First-principles data

| compound | symmetry | system | theory | remark | result |
|---|---|---|---|---|---|
| HfO2 (hafnium oxide) | Pca2_1, #29 | yttrium-for-hafnium substitution (Y_Hf), charge 0, spin 1/2, about C1 symmetry, nucleus: O with 3 Hf at 2.05 to 2.15 Å, 2.71 Å from the atom with the most spin | PBEsol on HSE06 geometries | a lower, rearranged state exists; the defect's images may have set the spin's place; the electron may be partly the host's own | Fermi contact hyperfine coupling a_iso of ¹⁷O -4.08 MHz; electron–nuclear dipolar coupling constant T for ¹⁷O (A∥ = A_iso + 2T) -10.4 MHz; oxygen-17 quadrupole coupling constant (QCC) 0.85 MHz; site spin magnetisation (Voronoi-cell integration) 0.066 electrons |
| Rh | Fm-3m | Mn-Mn pair (Mn on Rh's site), 108-site supercell, 2.71 Å apart, on lattice sites 2.69 Å apart, sharing 4 host neighbours, antiparallel moments | PBEsol on rescaled r2SCAN geometries | the same calculation in r2SCAN missed its lab check on indium's pairs in Cu and Ag | pair binding energy (positive when binding is favorable) -0.019 eV |
| bare Mo(110) slab | - | O atom (in C11H10Co2O5; bonded to C) of the adsorbed product of the step CCTBA → CO* + C11H10Co2O5* (CCTBA dissociates at its Co-C bond), at a coverage of 0.89/nm² | r2SCAN ΔSCF on r2SCAN+rVV10 geometries | not checked against measurements; the product may have lower forms; a charge-transfer final state, so the main line may lie higher | ΔE_B(O 1s) + Φ(adsorbate-free surface), relative to gaseous Co2(CO)6(HC≡CtBu), O bonded to C -2.16 eV; final-state (screening) part of the O 1s shift (relative to O bonded to C in gaseous CCTBA, after adding the adsorbate-free surface's work function) -2.05 eV |
| reaction Cu(hfac)(cod)(g) + 21/4 N2O(g) → Cu(s) + cod(g) + 5/4 CF4(g) + 7/2 CO2(g) + 1/4 CO(g) + 21/4 N2(g) + HF(g) | - | cod: 1,5-cyclooctadiene, hfac: hexafluoroacetylacetonate | ωB97M-V with measured sublimation enthalpies | this method missed its lab check | reaction enthalpy at 298 K -17.29 eV |
| amorphous In-Ga-Zn-O (In:Ga:Zn = 1:1:2) | - | O atom (bonded to 2 Ga and 1 Zn; 2.76 Å from the defect) at an O vacancy holding one H (charge +1; as H on metal; the missing O was bonded to 2 Ga and 1 Zn; nearest metals Ga at 1.7 Å, Zn at 2.1 Å, Ga at 2.4 Å, Zn at 3.5 Å and Zn at 3.6 Å) | LAK on r2SCAN geometries | such values missed their lab check; a learned potential made the glass | ¹⁷O quadrupole coupling constant (C_Q) 4.84 MHz |
| reaction Ni(Me-amd)2(g) + 2 N2H4(g) → Ni(s) + 8 HCN(g) + 9 H2(g) | - | Me-amd: N,N'-dimethylacetamidinate | RPBE//rev-vdW-DF2 | this method missed its lab check, putting depositions too far uphill | electronic energy change of the reaction, ΔE 9.49 eV; Gibbs reaction energy at 200 °C, all gases at 1 bar each -2.23 eV; Gibbs reaction energy at 300 °C, all gases at 1 bar each -4.15 eV; Gibbs reaction energy at 400 °C, all gases at 1 bar each -6.09 eV |
| HfZrO4 | Cmmm | Rh on Zr's site | r2SCAN with HSE06 band edges | less sure for a partly filled d or f shell; an unsure finite-size correction; the host's gap may be too narrow | charge-state transition level (-3/-5) referenced to the VBM 4.75 eV; charge-state transition level (-3/-5) under the CBM 0.55 eV |
| gas-phase dissociative ionization e⁻ + MnCp(CO)(PH3) → MnCp(PH3) + CO⁺ + 2 e⁻ | - | - | B2GP-PLYP-D3(BJ)//ωB97X-D3(BJ) | not checked against measurements; a ground state's spin is unsure; spin-contaminated | thermochemical onset at 0 K 15.41 eV |